Computed values

formula & symmetry & case & functional & volume [Å³ per atom] \\
\hline
trigonal ordered Hg0.5Zn0.5Se & No. 156 & ε_biax = +1.6% in the (10-10) plane & Stillinger-Weber (force field) & 25.7 \\